At the HSEsol level, InGeTe (R-3m) shows a net moment of 0.00 μB per atom.
At the r2SCAN+rVV10 level, Y₅Ga₂Sb₂ (Cmce, orthorhombic) shows a net moment of 0.11 μB per atom.
According to r2SCAN+rVV10, Ba₂Zn₃F₁₀ (C2/m, monoclinic) has a net moment of 0.00 μB per atom.
According to r²SCAN, Ni₅SnAs₂ (Cmcm, orthorhombic) has a net moment of 0.00 μB per atom.
According to HSE06, TlCuHfSe3 (Cmcm) has a net moment of 0.00 μB per atom.
According to r²SCAN, Y₃Cu₃Sb₄ (I4̄3d, cubic) has a net moment of 0.00 μB per atom.
According to r²SCAN, Ti5Al2C3 (R-3m) has a net moment of 0.00 μB per atom.
According to r²SCAN, CaCd₂BeO₄ (I4̄2m, tetragonal) has a net moment of 0.00 μB per atom.